With r2SCAN+rVV10, we obtain for BeMgSe2 (I-42d) (temperature: 300) a lattice thermal conductivity in its best direction at 300 K by the Boltzmann equation in r2SCAN of 19.38 W/(m K), a mean lattice thermal conductivity with one isotope of each element at 300 K by the Boltzmann equation in r2SCAN of 20.41 W/(m K), a share of the heat-carrying phonons' scattering that is by four-phonon collisions at 300 K by the Boltzmann equation in r2SCAN of 7.0 %, a free path beyond which half of the heat is carried at 300 K by the Boltzmann equation in r2SCAN of 107.8 nm, a lattice thermal conductivity along a at 300 K by the Boltzmann equation in r2SCAN of 19.38 W/(m K) and a lattice thermal conductivity along b at 300 K by the Boltzmann equation in r2SCAN of 19.38 W/(m K).

With r²SCAN, we obtain for the (0001) surface of Al5C6Mg3Sc (P31m) a surface energy of 1.23 J/m².

With r²SCAN, we obtain for NiPSm (P6_3/mmc) a plasma energy in r2SCAN of 3.29 eV, a resistivity at 300 K of a square wire 8 nm wide in r2SCAN of 49.1 μΩ cm, a phonon-limited resistivity at 77 K by Ziman's formula in r2SCAN of 5.92 μΩ cm, a Drude lifetime of the electrons at 300 K in r2SCAN of 11.1 fs, a rise of the phonon-limited resistivity with temperature at 300 K of 0.372 % per K and a ratio of the highest to the lowest resistivity by direction in r2SCAN of 2.13.

With r2SCANh, we obtain for CdSb2 (I4_122) a formation energy of -0.08 eV per atom.

Calculations on Al2CuNaTe4 (Pc) with r2SCAN+rVV10 yield a density of 4.46 g/cm³, an energy above competing phases of 51 meV/atom and a cohesive energy of 3.40 eV/atom.

With r²SCAN, we obtain for Al2Ga2O7Pb (C2/c) a magnetic moment of 0.00 μB per atom.

Calculations on Zr2TiN4 (Fd-3m) with r²SCAN yield a calculated band gap of 0.79 eV.

With r²SCAN, we obtain for CRh2Ta4 (Fd-3m) a formation energy of -0.58 eV per atom.

With r2SCAN+U, we obtain for KNaNi2O4 (P1) a formation energy of -1.26 eV per atom.

Calculations on lanthanum disilicide (LaSi2) (P6/mmm) with r²SCAN yield an energy above competing phases of 33 meV/atom and a states at Fermi level of 0.69 per eV per atom.

Calculations on In6SnO7(OH)7 (P1) (compare: mixture) with PBEsol yield a volume in PBEsol of 10.08 Å³ per atom and a formation energy in PBEsol of -1.453 eV per atom.

With r2SCAN+U, we obtain for CoGeO4Pb (P6_3) a bulk modulus of 44 GPa.

Calculations on Bi2Ge2O7 (Fd-3m) with HSE06 yield an electronic permittivity of 5.23, a lowest optical vibration at Γ of -70 cm⁻¹ and a highest vibration at Γ, with the longitudinal shift of 706 cm⁻¹.

Calculations on the (112) surface of SrAg2Sn2 (I4/mmm) with r²SCAN yield a work function of 4.14 eV.

Calculations on the (010) surface of Zn2WO4 (C2/c) with r2SCAN+U yield an ionization energy of 6.06 eV.

With r²SCAN, we obtain for KMo3S3 (P6_3/m) a volume of 21.4 Å³ per atom.

With r²SCAN, we obtain for LiSm9Ir4O24 (I41) (remark: 4f levels left out) a calculated band gap of 0.54 eV.

With r²SCAN, we obtain for Cu3Mn3S8 (R-3m) a density of 4.30 g/cm³, an energy above competing phases of 23 meV/atom, a cohesive energy of 3.85 eV/atom and a states at Fermi level of 0.33 per eV per atom.

Calculations on the (010) surface of Ge2InP (Pmn2_1) with r2SCAN+rVV10 yield a surface energy of 0.84 J/m².

Calculations on AgZn2InS4 (I-42m) with r²SCAN yield a shear modulus of 23 GPa and a Young's modulus of 63 GPa.

With r2SCAN+rVV10, we obtain for chalcopyrite copper gallium telluride (I-42d) a bulk modulus of 58 GPa. Experimentally, it has a bulk modulus of 44 GPa (chalcopyrite).

With r²SCAN, we obtain for ordered Ba0.5Ca0.5Ag2 (P6/mmm) a density of 6.38 g/cm³, an energy above competing phases of -1 meV/atom, a cohesive energy of 2.88 eV/atom and a states at Fermi level of 0.31 per eV per atom.

With r²SCAN, we obtain for Sb4Y5Zn (I4/m) a formation energy of -1.08 eV per atom.

With PBEsol, we obtain for the (100) surface of Zr8Ta3SbO26 (Pnc2) a surface energy of 2.29 J/m².

With PBEsol, we obtain for GeNb (Pnma) a volume of 16.4 Å³ per atom.

With r2SCAN+U, we obtain for VO(AsO4) (C2) a calculated band gap of 2.55 eV.

With r2SCAN+rVV10, we obtain for BiPdPr4Se3 (Amm2) a ratio of the second-greatest to the greatest of the three principal plasma energies of 0.98, a share of sunlight that a flat surface absorbs of 55 %, a transmittance of daylight through a film 10 nm thick of 47 %, a plasmonic quality −ε1/ε2 at 633 nm of 0.00, a reflectance at 633 nm of 33 % and a contrast of the reflectance between polarisations at 633 nm of 12 points.

Calculations on IrSbTh (F-43m) (temperature: 300) with r²SCAN yield a lattice thermal conductivity along c at 300 K by the Boltzmann equation in r2SCAN of 1.71 W/(m K).

With AMSET (on r2SCAN's bands), we obtain for α-tin monoselenide (wavelength: 580, thickness: 500, diameter: 5, bias: 0, gap: HSE06, bands: semilocal) a mobility of electrons in the photodiode of 155.4 cm²/(V s) and a mobility of holes in the photodiode of 64.2 cm²/(V s).

With HSE06+D3, we obtain for ISbZn2 (I-42d) a calculated least direct gap of 2.18 eV, a calculated band gap with spin-orbit coupling of 1.91 eV, a density of 5.31 g/cm³ and an energy above competing phases of 72 meV/atom.

With HSE06, of the electrons alone, at long wavelengths, we obtain for B16Cs2F24N16Si3Sn5 (P1) a refractive index of 1.571 and a birefringence of 0.227.

With r²SCAN, we obtain for GeSi3C4 (I-42m) a shear modulus of 192 GPa and a Young's modulus of 445 GPa.